compound, case, theory, remark, thermochemical threshold energy at 0 K [eV]
F⁻ + PdF2⁺ ion-pair channel of gas-phase PdF3 under electron impact, -, B2GP-PLYP-D3(BJ)//ωB97X-D3(BJ), not checked against measurements; a ground state's spin is unsure, 9.92
gas-phase DEA reaction WF3(OH) + e⁻ → WF2(OH)⁻ + F, -, ωB97M-V//ωB97X-D3(BJ), not checked against measurements, 4.48
the gas-phase dissociative electron attachment e⁻ + RhCp(CO)(PF3) → RhCp(PF3)⁻ + CO, -, PBE0-D3(BJ)//ωB97X-D3(BJ), not checked against measurements, 0.78
dissociative attachment process e + RuH2F2 → H⁻ + RuHF2 in the gas phase, -, B2GP-PLYP-D3(BJ)//ωB97X-D3(BJ), not checked against measurements, 1.84
gas-phase dissociative ionization e⁻ + TiCp(OH)3 → TiCp(OH)2⁺ + OH + 2 e⁻, -, ωB97M-V//ωB97X-D3(BJ), not checked against measurements, 10.69
dissociative attachment process e + BO2 → O⁻ + BO in the gas phase, -, r2SCAN-D4//ωB97X-D3(BJ), not checked against measurements, 4.30
gas-phase dissociative ionization e⁻ + Mo(NMe2)2 → Mo(NMe2) + NMe2⁺ + 2 e⁻, -, PBE0-D3(BJ)//ωB97X-D3(BJ), "not checked against measurements; a ground state's spin is unsure; the ion is taken intact, though it has a lower isomer", 11.77
the gas-phase dissociative ionization e⁻ + SnFCl2 → SnFCl + Cl⁺ + 2 e⁻, -, CCSD(T)//ωB97X-D3(BJ), not checked against measurements, 14.55
gas-phase dissociative electron attachment e⁻ + InH2(OEt) → InH(OEt) + H⁻, -, PBE0-D3(BJ)//ωB97X-D3(BJ), not checked against measurements, 2.22
reaction Zn(NCO)(g) + e⁻ → Zn(g) + NCO⁺(g) + 2e⁻, -, ωB97M-V//ωB97X-D3(BJ), not checked against measurements, 13.55
gas-phase DEA reaction SnF(OH)3 + e⁻ → Sn(OH)3⁻ + F, -, PBE0-D3(BJ)//ωB97X-D3(BJ), not checked against measurements, 1.78
the gas-phase dissociative ionization e⁻ + Ru(EtCp)Et → RuEt + EtCp⁺ + 2 e⁻, -, PBE0-D3(BJ)//ωB97X-D3(BJ), "not checked against measurements; a species has a lower, rearranged form; a ground state's spin is unsure", 11.90
gas-phase ion-pair formation e⁻ + CpH → C5H5⁺ (SMILES [C]1=CCC=C1) + H⁻ + e⁻, parent molecule: cyclopentadiene, CCSD(T)//ωB97X-D3(BJ), not checked against measurements, 12.35
the gas-phase dissociative ionization e⁻ + GeMe2F2 → GeMe2F⁺ + F + 2 e⁻, -, CCSD(T)//ωB97X-D3(BJ), not checked against measurements, 12.86
gas-phase ion-pair formation e⁻ + SnCl2(py) → SnCl(py)⁺ + Cl⁻ + e⁻, py: pyridine, PBE0-D3(BJ)//ωB97X-D3(BJ), not checked against measurements, 6.28
gas-phase ion-pair formation e⁻ + TaCl3(NEtMe) → TaCl3⁻ + NEtMe⁺ (rearranged) + e⁻, -, PBE0-D3(BJ)//ωB97X-D3(BJ), not checked against measurements; a ground state's spin is unsure, 7.69
gas-phase dissociative electron attachment e⁻ + InMe2(PH3) → InMe2⁻ + PH3, -, CCSD(T)//ωB97X-D3(BJ), not checked against measurements, -1.09
the gas-phase dissociative ionization e⁻ + WH2 → WH⁺ + H + 2 e⁻, -, B2GP-PLYP-D3(BJ)//ωB97X-D3(BJ), not checked against measurements, 10.73
ion-pair process e⁻ + MnH(CO) → [MnH]⁻ + [CO]⁺ + e⁻ (gas phase), -, PBE0-D3(BJ)//ωB97X-D3(BJ), not checked against measurements, 14.16
the gas-phase dissociative electron attachment e⁻ + Rh(Me-amd)(CO) → Rh(Me-amd)⁻ + CO, "Me-amd: N,N'-dimethylacetamidinato", r2SCAN-D4//ωB97X-D3(BJ), not checked against measurements; a ground state's spin is unsure, 2.34
gas-phase dissociative electron attachment e⁻ + ZrF2(NMe2)2 → ZrF(NMe2)2⁻ + F, -, r2SCAN-D4//ωB97X-D3(BJ), not checked against measurements, 6.45
the gas-phase dissociative electron attachment e⁻ + SiH2(OSiH3) → SiH2 + SiH3O⁻, -, CCSD(T)//ωB97X-D3(BJ), not checked against measurements, 1.24
the gas-phase ion-pair formation e⁻ + PhOMe → OPh⁻ + CH3⁺ + e⁻, parent molecule: anisole, ωB97M-V//ωB97X-D3(BJ), not checked against measurements, 10.27
the gas-phase dissociative electron attachment e⁻ + Ta(NEt)Br3 → Ta(NEt)Br2 + Br⁻, -, PBE0-D3(BJ)//ωB97X-D3(BJ), not checked against measurements, 0.99